First-principles data

cubic inverse Heusler Mn2IrGa | OFR2 | volume: 12.7 Å³ per atom
tetragonal RbNiN2 (P4/mmm, No. 123) | r²SCAN | density: 3.36 g/cm³ | energy above competing phases: 20 meV/atom | cohesive energy: 3.87 eV/atom | states at Fermi level: 0.30 per eV per atom
orthorhombic ScCoSi3 (Cmmm, No. 65) | r²SCAN | volume: 15.1 Å³ per atom
monoclinic NaAgZnSiS4 (Pc, No. 7) | r2SCAN+rVV10 | volume: 21.3 Å³ per atom